First-principles data

Formula, Space group, Theory, Optical relative permittivity at the r²SCAN level, experiment
tetragonal CdAs2, No. 98, "r2SCAN, on the structure from r2SCAN+rVV10", 12.46, electronic permittivity = 10 (high-frequency reflectivity)